Computed values

| compound | system | method | remark | initial-state Zn 1s binding-energy shift (relative to its element's mean in the defect-free film) [eV] | initial-state Zn 1s binding-energy shift (relative to the same atom without the defect) [eV] |
|---|---|---|---|---|---|
| amorphous In-Ga-Zn-O (In:Ga:Zn = 2:1:2) | Zn atom (bonded to 4 O; 3.90 Å from the defect) at interstitial H (charge -1; as H on metal; nearest metals Zn at 1.8 Å, In at 1.8 Å, Zn at 3.0 Å, Ga at 3.0 Å and In at 3.0 Å) | r2SCAN | not checked against measurements; a learned potential made the glass; usually not the lowest form at this charge; includes a lasting rearrangement of the glass; without the cell's charged background, about 0.2 eV higher per unit of positive charge; with the core hole its sign may differ | -0.10 | 0.10 |
| amorphous In-Ga-Zn-O (In:Ga:Zn = 1:3:6) | Zn atom (bonded to 4 O; 3.88 Å from the defect) at interstitial H (charge +1; as a hydroxyl; nearest metals Zn at 2.4 Å, Zn at 2.5 Å, Zn at 2.7 Å, Ga at 2.9 Å and In at 2.9 Å) | r2SCAN | not checked against measurements; a learned potential made the glass; without the cell's charged background, about 0.2 eV higher per unit of positive charge; with the core hole its sign may differ | -0.58 | 0.01 |
| amorphous In-Ga-Zn oxide (In:Ga:Zn = 4:2:3) | Zn atom (bonded to 4 O; 2.98 Å from the defect) at interstitial H (charge -1; as H on metal; nearest metals In at 1.8 Å, Zn at 2.3 Å, In at 2.8 Å, Zn at 3.0 Å and Zn at 3.1 Å) | r2SCAN | not checked against measurements; a learned potential made the glass; usually not the lowest form at this charge; without the cell's charged background, about 0.2 eV higher per unit of positive charge; with the core hole its sign may differ | 0.42 | 0.08 |
| amorphous InGaZnO4 cooled from the melt at 270 K/ps | Zn atom (neighbours O at 1.94, 2.01 and 2.13 Å; H at 1.66 Å; nearest metal In at 3.02 Å; 1.48 Å from the defect) at an O vacancy holding one H (charge -1; as H on metal; the missing O was bonded to 1 In, 1 Ga and 1 Zn; nearest metals Zn at 1.5 Å, Ga at 2.0 Å, In at 2.8 Å, In at 3.2 Å and Ga at 3.3 Å) | r2SCAN | not checked against measurements; a learned potential made the glass; it may ionize in a larger cell; metals trap two of the electrons, and in HSE06 such forms are almost never as stable as charge +1; without the cell's charged background, about 0.2 eV higher per unit of positive charge; with the core hole its sign may differ | 0.43 | 0.55 |